{"compound": "GaZnAgSe3", "space_group": "Cm", "method": "r2SCAN+rVV10", "κ_L along the highest-κ direction at 300 K (r2SCAN, BTE) [W/m·K]": 2.36}